Computed values

cesium zinc iodide (CsZnI3) in C2/m, (110) slab, thickness t = 8.2 Å by DFT (LDA) => VBM depth below vacuum 5.44 eV
cesium lead thallium bromide (CsPbTlBr6) in P312, (11-20) slab, thickness t = 11.3 Å by DFT-HSE06 => VBM depth below vacuum 7.07 eV
In3Al2AsSb4(100) in C2, thickness t = 19.8 Å by DFT-PBEsol => VBM depth below vacuum 4.85 eV
Sn2GeSi in P21/m, (010) surface, 6.4 Å film, hydrogen-capped by DFT-PBEsol => VBM depth below vacuum 4.67 eV
Al2BP3 in Imm2, (100) surface, 3.6 Å film by DFT (LDA) => VBM depth below vacuum 5.98 eV
lanthanum copper oxide (LaCuO3) in Pbcm, (100) slab, thickness t = 8.0 Å by DFT-PBEsol => VBM depth below vacuum 4.93 eV
wolframite-type GaTaO4(010) in P2/c, thickness t = 16.7 Å by DFT-PBEsol => VBM depth below vacuum 7.60 eV
SbSe2 in C2/m, ultrathin sheet, 1L by r2SCAN+D3(BJ) => VBM depth below vacuum 5.24 eV